First-principles data

Compound	Symmetry	Theory	Computed band-gap energy [eV]
Ba5SiO4Br6	No. 15	HSE06	5.79
InF4	No. 12	r²SCAN+rVV10	4.53